Simulation summary

According to rev-vdW-DF2, cyclo[C(CHCH2)CHCHCHCHCH] adsorbed on Ru(10-15) (remark: this method missed its lab check) has an adsorption energy (negative values indicate binding) of -3.92 eV and a reaction energy of formation from gaseous CH4 and gaseous H2 of 4.99 eV.

According to RPBE//rev-vdW-DF2, CH2NH* on NiSi(010) (Ni/Si termination, cell with b < a < c) (remark: the same calculation in rev-vdW-DF2 missed its lab check) has an adsorption energy (negative values indicate binding) of -1.71 eV and a reaction energy to form it from the gases CH4, NH3 and H2 of 0.75 eV.

At the rev-vdW-DF2//r2SCAN+rVV10 level, BuNH2 adsorbed on amorphous Si2N2O with 1.7 NH2, 3.4 OH and 3.4 NH per nm² (coverage 0.85 per nm², intact) (remark: not checked against measurements; one small patch, and a learned potential made the glass; the surface is metastable, as it has a lower form) shows an E_ads (negative for stable adsorption) of -0.94 eV.

According to vdW-DF2, Si(OEt)4 adsorbed on TiN(111), with a full layer of O in the places of the next N, and H on one O in three (coverage 0.62 per nm², intact) (remark: not checked against measurements; an idealized termination) has an E_ads (negative for stable adsorption) of -1.11 eV.

At the HSE06-D3//r2SCAN+rVV10 level, Cl2 adsorbed on bare α-quartz SiO2(0001), closed by siloxane bridges (coverage 0.70 per nm², intact) (remark: not checked against measurements) shows an E_ads (negative for stable adsorption) of -0.24 eV.

According to ωB97M-V//r2SCAN+rVV10, InMe3 adsorbed on bare bixbyite In2O3(111) (coverage 0.56 per nm², intact) (remark: not checked against measurements; at best metastable, as a reacted form is lower in r2SCAN+rVV10) has an E_ads (negative for stable adsorption) of -1.61 eV.

At the ωB97M-V//r2SCAN+rVV10 level, AlCl3 on an unpassivated rutile GeO2(110) surface (coverage 0.93 per nm², intact) (remark: not checked against measurements; depends on the slab's thickness; counts from the monomer, though the vapour can be largely dimers) shows an E_ads (negative for stable adsorption) of -2.79 eV.

At the rev-vdW-DF2 level, Ni(iPr-amd)2 adsorbed on Al/Ni-terminated NiAl(110) precovered with 0.6 iPr-amd per nm² (1.64 nm² cell, iPr-amd: N,N'-diisopropylacetamidinate) (remark: this method missed its lab check on clean surfaces) shows an adsorption energy (negative values indicate binding) of -1.09 eV.